At the DFT-HSE06 level, RhTe (P63/mmc) (r2SCAN structure) shows an average Fermi velocity of 7.96 ×10⁵ m/s. At the DFT (LDA) level, w-AlN:Sc with Sc at 8.33% of cation sites ((0001)-oriented film at -3% epitaxial strain, biaxial, one Al44Sc4N48 special quasirandom structure, uniform switching through the hexagonal layered (h-BN-type) phase) (remark: the same calculation in r2SCAN+rVV10 missed its lab check; real films switch at far lower fields) shows an intrinsic coercive field from the maximum slope of the switching path, forward of 47.6 MV/cm and a backward intrinsic coercive field (maximum-slope estimate from the switching path) of 47.6 MV/cm. At the RPBE on r2SCAN geometries level, Li migration by the vacancy mechanism in CoSi2 (Fm-3m) (on Si's site, paired with a vacancy of Si) (remark: not checked against measurements) shows a vacancy–solute binding energy, positive for attraction of 0.08 eV. According to r2SCAN with a full core hole, an O atom (neighbours In at 2.06 Å (which has 4 O), In at 2.07 Å (5 O), In at 2.17 Å (5 O); 2.08 Å from the defect) at an O vacancy (charge +2; the missing O was bonded to 2 In and 1 Ga; nearest metals In at 2.3 Å, In at 2.4 Å, Ga at 2.6 Å, Zn at 3.4 Å and Ga at 3.5 Å) in amorphous phase of In-Ga-Zn-O with 3:1:2 cation stoichiometry (broadened by 1 eV, energy scale aligned to the experimental peak of ZnO) (remark: not checked against measurements; a learned potential made the glass) has an O K-edge absorption intensity at the top of peak 1 of 3 (as a cross section) of 0.87 Mb, an O K-edge XANES peak height (absolute cross section, 2nd of 3 peaks) of 0.69 Mb and a peak absorption cross section σ_peak at the oxygen K edge (3rd peak out of 3) of 0.52 Mb. At the HSE06 on r2SCAN geometries level, an O atom (bonded to 1 In and 3 Zn; 3.14 Å from the defect) at interstitial H (charge -1; as H on metal; nearest metals In at 1.8 Å, In at 2.0 Å, Zn at 3.0 Å, Zn at 3.0 Å and Zn at 3.2 Å) in amorphous phase of In-Ga-Zn-O with 1:1:4 cation stoichiometry (remark: such values missed their lab check; a learned potential made the glass; usually not the lowest form at this charge; includes a lasting rearrangement of the glass) shows a ¹⁷O QCC (C_Q) of 1.96 MHz. According to B3LYP-D4/C-PCM, the third transition state in the aqueous cleavage of the Ge-O bond of Ge(OH)3-OGe(OH)3 (a cluster model of GeO2) by acid hydrolysis with H3O⁺ (3 further explicit waters, etchant at 1 mol/L, associative path; at this point: H transfer) has an interatomic distance r(Ge-O) for the bond to the departing group of 2.059 Å and a magnitude of the imaginary wavenumber of 548 cm-1. At the transition-state theory on r2SCAN+rVV10 level, the reaction [C5H7O2]* + Ru(tmm)(CO)3 → [C5H7O2]Ru(tmm)(CO)2* + CO (Ru(tmm)(CO)3 = tricarbonyl(trimethylenemethane)ruthenium) at a full inhibitor layer of acetylacetone (enol) (bound by Hacac + OH* → C5H7O2* + H2O; 2.0 per nm²) on amorphous TiO2 with 4.1 OH per nm² (1.46 nm² cell, gas at 10 Pa) (remark: not checked against measurements; one patch of a glass that a learned potential made; with estimated vibrations) shows a log10[k_des(product) (s⁻¹)] at 250 °C of 10.7 and a log10 of the reactive uptake coefficient at 250 °C of -15.8. According to detailed balance with unit sticking on rev-vdW-DF2, SiF4 adsorbed on the (10-12) facet of TaSi2 with Si as the terminating layer (remark: this method missed its lab check on binding energies) has a log10 k_des (s⁻¹) at 200 °C of 12.9, a log10 k_des (s⁻¹) at 300 °C of 13.1 and a log10 k_des (s⁻¹) at 400 °C of 13.3. According to r2SCAN on r2SCAN+rVV10 geometries, a Br atom (bonded to Hf; accepting 2 H bonds from O; one of 4 alike) of intact adsorbed HfBr4 on hydroxylated α-Al2O3(0001), with 15.3 bridging OH per nm² (coverage 0.73 per nm²) has an atoms-in-molecules (AIM) charge on Br in the ground state of -0.63 e, a Q_Bader of Br (final state, incl. core-hole charge) of 0.07 e, a change in adsorbate Bader electron population from the ground state to the core-hole state (overestimates electron transfer) of 0.17 and a highest minus lowest initial-state Br 3d5/2 core-level shift (CLS) among like atoms of 0.13 eV. At the DFT-PBEsol level, hexagonal 4H-PbSnO3 (cell relaxed at zero pressure) (remark: not checked against measurements; the 4H hexagonal cell's phonons weren't tested) shows an energy above the perovskite phase of 248.6 meV per formula unit. According to ωB97M-V//r2SCAN+rVV10 with a CCSD(T) cluster correction, the etch step (*O)3Si(OH) + H2O(g) → (*O)2Si(OH)2 + *OH (H2O breaking the Si-O back bond) on amorphous SiO2 surface with 4.1 OH nm⁻² (one Si at the site coordinated before the step to O at 1.59, 1.61, 1.64 and 1.65 Å, 1.45 nm² simulation cell) (remark: not checked against measurements; one patch of a glass that a learned potential made; one site of one small amorphous model; the surface is metastable, as it has a lower form) has an adsorption energy of the unreacted molecule (negative = exothermic) of -0.66 eV and an energy of reaction, separated reactants to product of -1.05 eV. According to B2GP-PLYP-D3(BJ)//ωB97X-D3(BJ), the gas-phase ion-pair dissociation e⁻ + MoHF5 → MoF5⁺ + H⁻ + e⁻ (remark: not checked against measurements) has a thermodynamic threshold (T = 0 K) of 10.55 eV. According to DFT-PBEsol, w-Ga0.75Sc0.25N:Al with Al at 50% of cation sites (zero stress, one Al24Sc12Ga12N48 SQS supercell, best unconstrained minimum-energy path found for switching 48 f.u.) (remark: not checked against measurements) has a polarization reversal barrier of 76.2 meV per formula unit. At the transition-state theory on HSE06-D3(BJ)//r2SCAN+rVV10 level, HfCl4 adsorbed on a full inhibitor layer of butylphosphonic acid (bound by BuPO3H2 + OH* → PC4H10O3* + H2O; 3.4 per nm²) on amorphous MoO3 with 4.1 OH/nm² (model of the native oxide on Mo) (lateral cell area: 1.46 nm²) (remark: not checked against measurements; a structure isn't fully relaxed; one patch of a glass that a learned potential made; with estimated vibrations) shows a k_B T² d ln k_des/dT for molecular desorption at 250 °C of 1.29 eV, a log10 of the molecular desorption rate constant in s⁻¹ at 150 °C of 2.4, a log10 of the molecular desorption rate constant in s⁻¹ at 250 °C of 5.3 and a log10 of the molecular desorption rate constant in s⁻¹ at 350 °C of 7.3. According to transition-state theory on HSE06-D3(BJ)//r2SCAN+rVV10, the reaction AsH3(g) + Cl* → AsH2* + HCl(g) (exchange with a surface group; the two bonds swap partners) at a surface Si atom on (111)-oriented Si surface capped with Cl atoms (periodic cell with a 1.15 nm² cross section) (remark: not checked against measurements) has a log10 reaction rate (s⁻¹ per free site, from the gas, 1 Torr, 400 °C) of -14.5, a log10 reaction rate (s⁻¹ per free site, from the gas, 1 Torr, 600 °C) of -10.6, a log10 reaction rate (s⁻¹ per free site, from the gas, 1 Torr, 800 °C) of -8.2, a log10 reaction rate (s⁻¹ per free site, from the gas, 1 Torr, 1000 °C) of -6.5 and a base-10 logarithm of the forward reaction rate constant (s⁻¹) from the adsorbed complex at 400 °C of -6.9. At the harmonic transition-state theory on optB88-vdW//rev-vdW-DF2 level, the reaction CH3OH* → CH2OH* + H* on Al/Ir-terminated IrAl(110) (remark: the same calculation in rev-vdW-DF2 missed its lab check on barriers) shows a log10(k_1/s⁻¹), forward step, T = 200 °C of 2.9, a log10(k_1/s⁻¹), forward step, T = 300 °C of 4.4, a log10(k_1/s⁻¹), forward step, T = 400 °C of 5.5, a log10 k_b (s⁻¹ per site, unit coverages) at 300 °C of 2.2 and a log10 of the reaction probability per gas-surface collision at 300 °C of -4.9.